DFT results

crystal, space group, system, method, work function [eV]
InGaAsSb, P4mm, "(110) surface, 13.4 Å film", r²SCAN, 4.35
(110) tetragonal Mo₂Ta surface, "P4/mmm, tetragonal", 9.0 Å film, vdW-DF3-opt1, 4.71